First-principles data

compound & functional & remark & result \\
\hline
Cu-doped ZnTe (10^16.9 cm⁻³) grown at 600 °C with an anion share of 0.98 & VASP (PBEsol with hybrid band edges) & - & log10 of the free hole concentration p in cm⁻³ 16.72; log10 of the compensating charge concentration in cm⁻³ 12.31; supersaturation (μ − μ$_{sat}$) -0.650 eV \\
Cd-doped GaSe (10^17.2 cm⁻³) grown at 900 °C with an anion share of 1 & our DFT code (r2SCAN) & - & log10 of the free hole concentration p in cm⁻³ 16.89; log₁₀(solubility/cm⁻³) 18.03; supersaturation (μ − μ$_{sat}$) -0.257 eV \\
aluminum-doped 4H-SiC with a doping concentration of 10^18.3 cm⁻³, grown at 1500 °C, an anion share of 0.6 and a hydrogen pressure of 10^−1 bar & our DFT code (r2SCAN) & hydrogen from H2 or its compound with the anion, whichever gives it the lower chemical potential & log10 of the free hole concentration p in cm⁻³ 17.67; supersaturation (μ − μ$_{sat}$) -1.02 eV \\
Zn-doped GaAs (10^18.5 cm⁻³) grown at 1000 °C with an anion share of 0 & VASP (PBEsol with hybrid band edges) & - & log10 of the free hole concentration p in cm⁻³ 18.50; thermal ionisation energy of the acceptor 0.0223 eV; log10 of the compensating charge concentration in cm⁻³ 14.89; supersaturation (μ − μ$_{sat}$) -0.574 eV \\
Ge with 10% Si, doped with 10^20.1 cm⁻³ Ga, grown at 800 °C & HSE with exchange set by host (25% Si, 33% Ge) & - & log10 of the free hole concentration p in cm⁻³ 20.10; log₁₀(solubility/cm⁻³) 20.58; supersaturation (μ − μ$_{sat}$) -0.307 eV \\
MoS2, doped with 10^17.6 cm⁻³ Nb, grown at 1100 °C with anion share 0.85 & VASP (PBEsol) & - & log10 of the free hole concentration p in cm⁻³ 17.33; thermal ionisation energy of the acceptor 0.0980 eV; log₁₀(solubility/cm⁻³) 20.98; supersaturation (μ − μ$_{sat}$) -1.56 eV \\
Ge with 25% Si, doped with 10^20.6 cm⁻³ Ga, grown at 900 °C & our DFT code (r2SCAN) & - & log10 of the free hole concentration p in cm⁻³ 20.60 \\
Be-doped GaAs (10^18.02 cm⁻³) grown at 800 °C with an anion share of 0.15 & HSE (33% exact exchange) defect energies in mass action & - & log10 of the free hole concentration p in cm⁻³ 17.98; log₁₀(solubility/cm⁻³) 19.14; supersaturation (μ − μ$_{sat}$) -0.480 eV \\
gallium-doped Si–20% Ge alloy grown at 700 °C with a dopant concentration of 10^19.15 cm⁻³ & VASP (PBEsol with hybrid band edges) & - & log10 of the free hole concentration p in cm⁻³ 19.15; thermal ionisation energy of the acceptor 0.0361 eV; log10 of the compensating charge concentration in cm⁻³ 12.55; supersaturation (μ − μ$_{sat}$) -0.0636 eV \\
Si–10% Ge alloy with Ga and Sn concentrations of 10^19.5 and 10^20 cm⁻³ respectively, grown at 900 °C and a hydrogen partial pressure of 10^0 bar & VASP (PBEsol with hybrid band edges) & - & log10 of the free hole concentration p in cm⁻³ 19.50; thermal ionisation energy of the acceptor 0.0396 eV; log10 of the compensating charge concentration in cm⁻³ 14.51; supersaturation (μ − μ$_{sat}$) -0.0316 eV \\
zinc-doped Ge–10% Si alloy grown at 650 °C with a dopant concentration of 10^16.9 cm⁻³ & our DFT code (r2SCAN) & - & log10 of the free hole concentration p in cm⁻³ 17.77; thermal ionisation energy of the acceptor 0.0285 eV; log₁₀(solubility/cm⁻³) 18.91; supersaturation (μ − μ$_{sat}$) -0.416 eV \\
SnS, doped with 10^20.2 cm⁻³ Li, grown at 600 °C with anion share 1 and 10^−2.5 bar of hydrogen, annealed at 275 °C & HSE (33% exact exchange) defect energies in mass action & hydrogen from H2 or its compound with the anion, whichever gives it the lower chemical potential & log10 of the free hole concentration p in cm⁻³ 20.20; log₁₀(solubility/cm⁻³) 20.18; supersaturation (μ − μ$_{sat}$) 0.00677 eV \\
SnSe, doped with 10^19.55 cm⁻³ Na, grown at 575 °C with anion share 1 & HSE (33% exact exchange) defect energies in mass action & - & log10 of the free hole concentration p in cm⁻³ 19.66; log10 of the compensating charge concentration in cm⁻³ 15.89; log₁₀(solubility/cm⁻³) 19.81; supersaturation (μ − μ$_{sat}$) -0.0780 eV \\
ZnSe with a ZnTe content of 50% and phosphorus doping of 10^17.9 cm⁻³, for a growth temperature of 750 °C and an anion share of 0.55 & our DFT code (r2SCAN) & - & log10 of the free hole concentration p in cm⁻³ 17.59; log₁₀(solubility/cm⁻³) 18.88; supersaturation (μ − μ$_{sat}$) -0.372 eV \\
WS$_2$ with a MoS$_2$ content of 20% and tantalum doping of 10^20.55 cm⁻³, for a growth temperature of 1025 °C and an anion share of 0.7 & our DFT code (r2SCAN) & - & log10 of the free hole concentration p in cm⁻³ 20.55; supersaturation (μ − μ$_{sat}$) -0.168 eV \\
niobium-doped WS$_2$ containing 30 mol% WSe$_2$, with a dopant concentration of 10^20.7 cm⁻³, after growth in 10^0 bar of hydrogen at 1100 °C and anion share 0.8 & VASP (PBEsol with hybrid band edges) & hydrogen from H2 or its compound with the anion, whichever gives it the lower chemical potential & log10 of the free hole concentration p in cm⁻³ 20.70; thermal ionisation energy of the acceptor 0.172 eV; log₁₀(solubility/cm⁻³) 20.60; supersaturation (μ − μ$_{sat}$) 0.0679 eV \\
InSe with 20% GaSe, doped with 10^16.7 cm⁻³ Cd, grown at 650 °C with anion share 1 & VASP (PBEsol with hybrid band edges) & an upper limit & log10 of the free hole concentration p in cm⁻³ 0.0000 \\
Cd-doped CuInSe$_2$ (10^18 cm⁻³) grown at 600 °C with an anion share of 1 and a Cu share of 1 & VASP (PBEsol with hybrid band edges) & - & log10 of the free hole concentration p in cm⁻³ 17.22; log10 of the compensating charge concentration in cm⁻³ 20.25; supersaturation (μ − μ$_{sat}$) -0.642 eV \\
ZnTe + 11% ZnSe (dopants: Li 10^17.3/cm³ and Al 10^20.2/cm³, growth conditions: 1000 °C and anion share 0.8) & VASP (PBEsol) & - & log10 of the free hole concentration p in cm⁻³ 19.12; thermal ionisation energy of the acceptor 0.0488 eV; log₁₀(solubility/cm⁻³) 21.12; supersaturation (μ − μ$_{sat}$) -0.186 eV \\
Nb-doped WSe$_2$ (10^20 cm⁻³) grown at 1100 °C with an anion share of 0.65 & VASP (PBEsol with hybrid band edges) & - & log10 of the free hole concentration p in cm⁻³ 19.28; log₁₀(solubility/cm⁻³) 20.86; supersaturation (μ − μ$_{sat}$) -0.599 eV \\
38% CuInS$_2$-alloyed CuGaS$_2$:Zn (N_Zn = 10^20.7 cm⁻³, T$_{growth}$ = 950 °C, anion share = 1, Cu share = 1) & VASP (PBEsol with hybrid band edges) & - & log10 of the free hole concentration p in cm⁻³ 17.31; log₁₀(solubility/cm⁻³) 21.28; supersaturation (μ − μ$_{sat}$) -0.147 eV \\
4H-SiC crystal grown in hydrogen (10^−1 bar, 1700 °C, anion share 1) with Al incorporated at 10^18.3 cm⁻³ and then heat-treated at 1200 °C & HSE06 defect energies in mass action & hydrogen from H2 or its compound with the anion, whichever gives it the lower chemical potential & log10 of the free hole concentration p in cm⁻³ 17.26; log10 of the compensating charge concentration in cm⁻³ 12.62; log₁₀(solubility/cm⁻³) 19.65; supersaturation (μ − μ$_{sat}$) -0.992 eV \\
AlAs with a GaAs content of 50% and beryllium doping of 10^20.7 cm⁻³, for a growth temperature of 875 °C and an anion share of 1 & VASP (PBEsol with hybrid band edges) & - & log10 of the free hole concentration p in cm⁻³ 19.60; log₁₀(solubility/cm⁻³) 19.51; supersaturation (μ − μ$_{sat}$) 0.322 eV \\
WS2, doped with 10^19.7 cm⁻³ Nb, grown at 800 °C with anion share 0.88 & VASP (PBEsol with hybrid band edges) & - & log10 of the free hole concentration p in cm⁻³ 18.52; thermal ionisation energy of the acceptor 0.186 eV; log₁₀(solubility/cm⁻³) 20.40; supersaturation (μ − μ$_{sat}$) -0.436 eV \\